Simulation summary

| compound | space group | system | theory | remark | surface energy γ [J m⁻²] |
|---|---|---|---|---|---|
| 2H-aluminum phosphide (11-20) | - | 15.4 Å film | DFT-LDA | doubtful: it includes the strain energy of another functional's geometry | 0.99 |
| Y3NiAl3Ge2 | P-62m | (10-10) surface, 6.0 Å film | vdW-DF | doubtful: it includes the strain energy of another functional's geometry | 1.09 |